α-AlAsO₄ was studied in DFT-PBEsol, where its me* equals 0.50 m_0.
Within DFT (LDA), trigonal CaGaGeH (space group P3m1, No. 156) (remark: doubtful: the gap is so narrow that the bands may be inverted) is found to have a me* of 0.23 m_0.
Within DFT-PBEsol, a two-dimensional crystal of InI (+0.8% in-plane biaxial strain) is found to have a me* of 0.21 m_0.
Within r2SCAN+D3(BJ), orthorhombic AuBiCl₄ (space group Cmmm, No. 65) is found to have a me* of 0.45 m_0.
monoclinic SiGe₂N₄ (space group P2₁/m, No. 11) (shear strain of +4.5% between the [001] and [010] directions) was studied in DFT-PBE, where its me* equals 0.33 m_0.
Within vdW-DF-cx, Li2H2OS (space group Pm) is found to have a me* of 0.53 m_0.
Within DFT-PBE, GaPO4 (space group I-4) is found to have a me* of 0.57 m_0.
B2NP (space group P-6m2) was studied in rev-vdW-DF2, where its me* equals 0.29 m_0.
Within SCAN, spinel CdSc₂S₄ is found to have a me* of 0.29 m_0.
Within DFT (LDA), KZnCO3F (space group P-6m2) (on the lattice of KCdCO3F) is found to have a me* of 0.38 m_0.
monoclinic InGa₅N₆ (space group Cm, No. 8) was studied in DFT-PBE, where its me* equals 0.12 m_0.
monoclinic W₂SSe₂Te (space group Cm, No. 8) was studied in r2SCAN+D3(BJ), where its me* equals 0.51 m_0.